* La-Ga compound LaGa2 (P6/mmm, hexagonal), on the lattice of YGa2: DFT (PBE) product of resistivity and electron mean free path in the ab plane 14.05 10⁻¹⁶ Ω m², bulk resistivity × MFP, c direction 23.16 10⁻¹⁶ Ω m²
* HfTi2C3 (I4/mmm): DFT (PBE) product of resistivity and electron mean free path in the ab plane 32.19 10⁻¹⁶ Ω m², bulk resistivity × MFP, c direction 27.34 10⁻¹⁶ Ω m², VRH Poisson's ratio 0.207, longitudinal sound speed in the polycrystalline material 7.813 km/s, aggregate shear-wave velocity VS 4.748 km/s, θD^el 700.8 K